Computed values

| compound | symmetry | case | theory | remark | isotropic hyperfine parameter a(⁶⁹Ga) [MHz] | anisotropic part (A∥ − a$_{iso}$)/2 of the ⁶⁹Ga hyperfine interaction [MHz] |
|---|---|---|---|---|---|---|
| wurtzite GaN | P63mc | In on Ga's site next to Li on Ga's site, charge 0, spin 1, about C1 symmetry, nucleus: Ga with 4 N at 1.92 to 1.95 Å, 1.95 Å from the atom with the most spin | HSE06 | the isotropic part lacks core polarization | -52.5 | 0.82 |
| beta-Ga$_{2}$O$_{3}$ | C2/m, monoclinic | vacancy–calcium defect pair (V$_\text{Ga}$–Ca$_\text{Ga}$), charge -1, spin 1/2, on the Ga site with 4 O at a mean 1.84 Å and the Ga site with 6 O at a mean 2.00 Å, about C1 symmetry, nucleus: Ga with 6 O at 1.93 to 2.18 Å, 2.18 Å from the atom with the most spin | HSE06 | the isotropic part lacks core polarization | -12.0 | 1.87 |
| zincblende GaAs | - | cobalt incorporated on the gallium sublattice, charge -1, spin 3/2, about Td symmetry, nucleus: Ga with 4 As at 2.45 to 2.46 Å, 6.92 Å from the atom with the most spin, mean of 12 alike | PBEsol on HSE06 geometries | the isotropic part lacks core polarization | 1.75 | 0.11 |
| cubic GaP | - | gold incorporated on the gallium sublattice, charge -1, spin 1/2, about Cs symmetry, nucleus: Ga with 4 P at 2.32 to 2.37 Å, 5.95 Å from the atom with the most spin | PBEsol on HSE06 geometries | the isotropic part lacks core polarization | 32.7 | 3.79 |